Simulation summary

α-cristobalite SiO2(101) with 4.9 single silanols per nm², reaction O-H* + Co(MeCp)2 → O-Co(MeCp)* + MeCpH (first ligand exchange), 1.63 nm² cell | r2SCAN+rVV10 (remark: its electronic state is in doubt) | zero-point vibrational energy (ZPVE) correction to the reaction energy between separated reactants and separated products -0.04 eV